Calculated properties

| Crystal | Space group | System | Method | Remark | Result | experimental value |
|---|---|---|---|---|---|---|
| Ba2PtAuAs2 | P-6m2 | -0.75% biaxial strain in the (11-20) plane | PBE | - | a-axis lattice constant 4.441 Å; lattice parameter c 9.444 Å; calculated density 8.351 g cm⁻³; mean nearest-neighbour (NN) spacing 2.848 Å; shortest center-to-vertex distance in the Pt coordination polyhedron 2.563 Å; largest Pt–ligand distance in the first coordination shell 2.577 Å | - |
| SnSi₄C₅ | No. 160 | +1% biaxial strain parallel to (0001) | GFN1-xTB (tight binding) | - | V/N 11.9 A^3/atom | - |
| Ni2AlFe | P4/mmm | - | PBEsol | - | electronic density of states near the Fermi level (within about 0.2 eV) 0.788 states/eV per atom; average electron speed at the Fermi level 3.212 10⁵ m/s; spin polarization near EF -51.49 %; highest spin magnetic moment among all atomic sites 2.805 Bohr magnetons | - |
| lanthanum trihydride | No. 225 | -0.5% uniaxial strain parallel to [110] | PBE | doubtful | electronic density of states near the Fermi level (within about 0.2 eV) 0.023 states/eV per atom | - |
| Ba₂TiPbO₆ | No. 123 | - | r2SCAN | - | formation energy from the elements -2.63 eV atom⁻¹ | - |
| SnSi3Ge4 | P3m1 | +1.2% biaxial strain in the (0001) plane | GFN1-xTB (tight binding) | - | V/N 24.7 A^3/atom | - |
| TiVGe2Si2 | C2 | - | r2SCAN | - | V/N 14.2 A^3/atom | - |
| TaNbC₂ | No. 164 | - | MACE-MPA-0 (machine-learned potential) | - | formation energy from the elements -0.60 eV atom⁻¹ | - |
| FeZn₅O₆ | No. 8 | - | PBE | - | formation energy from the elements -1.31 eV atom⁻¹ | - |
| MgSnO2 | P4mm | - | PBE+D3 | - | formation energy from the elements -1.86 eV atom⁻¹ | - |
| YMoSi | No. 129 | - | RPBE | - | V/N 19.8 A^3/atom | - |
| Rb₂CaH₄ | No. 139 | -1% biaxial strain parallel to (110) | r2SCAN | - | electron band mass 0.78 m_0 | - |
| InPb | Pm-3m | on the lattice of LiPb | PET-OMat-S (machine-learned potential) | - | modulus of rigidity (Hill average) 15.53 GPa; polycrystalline Young's modulus (Hill) 44.68 GPa; single-crystal elastic constant C11 124.6 GPa; single-crystal elastic constant C12 119.5 GPa; single-crystal elastic constant C44 40.28 GPa; Poisson's ratio (Voigt–Reuss–Hill average) 0.439 | - |
| Ga₄Al₂P₅As | No. 25 | external pressure of 1 GPa | r2SCAN0+D4 | - | calculated band gap 2.92 eV | - |
| zincblende lithium chloride | - | - | PBE | - | static dielectric constant κ 4.7 | LiCl (Fm-3m): static permittivity 11.05 (298 K, at 2 MHz) |
| AgNS₂ | No. 44 | - | r2SCAN+D3(BJ) | - | average electron speed at the Fermi level 4.717 10⁵ m/s | - |
| TiSiN₂O | No. 9 | +1.2% biaxial strain parallel to (010) | MACE-MPA-0 (machine-learned potential) | doubtful: it relaxed to a cell whose proportions differ from the given one's by over 8% | strain energy Es -9.938 meV atom⁻¹; average of the two in-plane principal stresses (tension taken as positive) 0.776 GPa | - |
| ferroelectric LiTaO3 | R3c | +1.2% biaxial strain in the (11-20) plane | LDA | - | strain energy Es 2.816 meV atom⁻¹; average of the two in-plane principal stresses (tension taken as positive) 3.614 GPa | - |
| Ti4Ni4GeSi3 | Pm | - | r2SCAN | doubtful: it includes the strain energy of another functional's geometry | formation energy from the elements -0.83 eV atom⁻¹ | - |
| zinc tin nitride | No. 187 | - | LDA | - | V/N 14.2 A^3/atom | - |
| BiInGa₂O₆ | No. 148 | R-3 chemical order, 0% hetero-pairs | PBE | - | V/N 13.7 A^3/atom | - |
| In₅P₄Sb | No. 119 | +1% uniaxial strain parallel to [100] | PBEsol | - | V/N 27.2 A^3/atom | - |
| potassium chromite | No. 12 | - | PBEsol | - | net spin moment 0.00 Bohr magnetons per atom | - |
| GeSi₃O₈ | No. 5 | - | LDA | - | mean bond length between the Ge site and its 4 nearest neighbours 1.732 Å | - |
| antimony | No. 191 | - | PBE | - | electronic density of states near the Fermi level (within about 0.2 eV) 0.549 states/eV per atom; average electron speed at the Fermi level 15.29 10⁵ m/s | - |
| SiSn | No. 51 | +1.5% biaxial strain parallel to (001) | RPBE | doubtful | electronic density of states near the Fermi level (within about 0.2 eV) 0.056 states/eV per atom | - |
| rhodium(III) oxide | No. 167 | +1.5% (10-10) biaxial strain, out-of-plane dimension fixed | PBEsol | doubtful | strain energy Es 7.293 meV atom⁻¹ | - |
| B₅P₃As₂ | No. 160 | - | PBEsol | - | calculated band gap 0.94 eV | - |
| CsLaMoO5 | P4/nmm | - | PBEsol | - | formation energy from the elements -2.65 eV atom⁻¹ | - |
| NbMo7N8 | P3m1 | -2% uniaxial strain along [0001] | PBE | - | V/N 10.2 A^3/atom | - |
| CoPd₅Tl₂B₂ | No. 127 | - | PBE | - | formation energy from the elements 0.13 eV atom⁻¹ | - |
| CrPt2CoO4 | P-1 | +2.4% biaxial strain in the (010) plane | PET-OMat-S (machine-learned potential) | - | V/N 11.4 A^3/atom | - |